r²SCAN on r²SCAN+rVV10 geometries gives the reaction Si-CH3 + CH3OH → Si-OCH3 + CH4 of one molecule with one Si-CH3 bond in porous low-k organosilicate glass (SiCOH) with two methyl groups per three Si atoms (simulated as Si27C18O45H54) (single site chosen for a low-energy transition state: bond length 1.84 Å, Si under attack with 3 O and 1 C neighbors, departing C with 3 H and 1 Si neighbors and angles to the bond of 110°, 111° and 111°) (remark: the same calculation in r2SCAN+rVV10 missed its lab check on reaction energies; the glass is a bond-switching model) a reaction energy E_rxn (w.r.t. the isolated molecule and bare glass, by-product outgassed, negative if downhill) of -1.22 eV.

r²SCAN on r²SCAN+rVV10 geometries gives the 6-cation-layer free-standing (0001) slab of hexagonal wurtzite GaN (P63mc) (2×2 surface unit cell (35 Å²) with 4 each of OH⁻ and H⁺ adsorbed on the positive and negative sides, respectively) (remark: not checked against measurements; the relaxation didn't fully converge; unsure, as the film's gap is nearly or fully closed in r2SCAN+rVV10; includes the effect of the field from its faces' net charge) a surface excess energy per unit area relative to the parent crystal and gaseous H2O at 0 K, averaged over both sides of 0.123 J/m², an E_rel (refs. bulk P63mc WZ and free H2O, 0 K) of 22.4 meV per cation and a H2O uptake energy of the bare film, normalised to the number of charge pairs placed on its faces (negative if favourable) of -3.480 eV.

r²SCAN+rVV10 predicts that Sn_6 cluster on monolayer MoSe2 (most stable flat-lying geometry) has a shortest Sn-Sn internuclear distance in the cluster of 2.82 Å, a shortest adsorbate–Se(surface) distance of 3.25 Å, a Q_Bader of the cluster of 0.40 e, a net spin magnetization of the cluster by Hirshfeld partitioning of 1.3 Bohr magnetons and an adhesion energy relative to the free cluster frozen in its supported geometry (positive = bound) of 1.24 eV.

r²SCAN with half a core hole gives an O atom (of a hydroxyl; neighbours Ga at 1.86 Å (which has 5 O), In at 2.28 Å (5 O); H at 0.973 Å; 0.97 Å from the defect) at interstitial H (charge +1; as a hydroxyl; nearest metals Ga at 2.5 Å, In at 2.9 Å, In at 2.9 Å, Ga at 3.0 Å and Ga at 3.2 Å) in amorphous indium-gallium oxide (1:2 In:Ga) (remark: such values missed their lab check; a learned potential made the glass; the structure isn't a minimum in HSE06) an oxygen K-edge absorption threshold shift ΔE relative to the same atom in the absence of the defect of 1.94 eV and an E_centroid(with defect) − E_centroid(without defect) for the same atom's O K-edge absorption of 1.46 eV.